Within r2SCAN, a Ga_Zr center in ordered Hf0.5Zr0.5O2 in Cmmm is found to have a gallium Bader net charge at a total defect charge of +2 of 2.00 e and a gallium Bader net charge at a total defect charge of -1 of 2.02 e.

A Ga_Be center in wurtzite beryllia in P6_3mc was studied in r2SCAN, where its gallium Bader net charge at a total defect charge of +1 equals 1.94 e, its gallium Bader net charge at a total defect charge of -1 equals 0.77 e and its gallium Bader net charge at a total defect charge of -3 equals -0.60 e.

Within r2SCAN, Ga on In's site in bixbyite In2O3 in Ia-3 (on the 8a site with 6 O neighbours at a mean 2.18 Å) is found to have a gallium Bader net charge at a total defect charge of 0 of 1.99 e.

A Ga_In center in zinc-blende indium(III) antimonide in F-43m was studied in r2SCAN+rVV10, where its gallium Bader net charge at a total defect charge of 0 equals 0.41 e.

Within r2SCAN, Ga on Y's site in YAG (Y3Al5O12) in Ia-3d is found to have a gallium Bader net charge at a total defect charge of 0 of 1.96 e and a gallium Bader net charge at a total defect charge of -2 of 0.76 e.

Within r2SCAN, Ga on Si's site in α-Si3N4 in P31c (on the 6c site with 4 N neighbours at a mean 1.73 Å) is found to have a gallium Bader net charge at a total defect charge of -1 of 1.77 e.